DFT results

* BaZrTi$_{2}$O$_{7}$ [C2, #5]: SCAN+rVV10 ΔH$_{f}$ -3.51 eV/atom